Computed values

| Compound | System | Theory | Remark | E_B(Ru 3d5/2) − E_B(substrate Ru 3d5/2) [eV] |
|---|---|---|---|---|
| pristine RuAl (110) facet | surface Ru atom (bonded to 6 Al and 4 Ru, and to P of the adsorbate; 0.1 Å above the adsorbate-free surface's top heavy atom) beside intact adsorbed PH3, at a coverage of 1.00/nm² | RPBE ΔSCF on r2SCAN+rVV10 geometries | its lab check passed, but had no case like this; at best metastable, as a reacted form is lower | 0.26 |